Calculated properties

formula & space group & functional & remark & piezoelectric constant e$_{15}$ [C/m2] & piezoelectric constant e$_{31}$ [C/m2] & piezoelectric constant e$_{33}$ [C/m2] \\
\hline
ordered Hf$_{0.5}$Zr$_{0.5}$O$_{2}$ & No. 109 & r2SCAN meta-GGA & signs depend on the cell's orientation & 0.01 & 0.01 & 0.01 \\